{"compound": "CoCp(CO)2 adsorbed on Si-terminated CoSi2(111)", "method": "rev-vdW-DF2", "shortest adsorbate-to-substrate Co–Si bond distance [Å]": 2.36, "shortest bond between an Co atom of the adsorbate and an Co atom of the surface [Å]": 2.67, "shortest adsorbate-to-substrate C–Co bond distance [Å]": 1.84, "longest Co-C bond length in the adsorbate [Å]": 2.15, "largest C-C bond length inside the adsorbate [Å]": 1.45, "longest C-O bond length in the adsorbate [Å]": 1.19}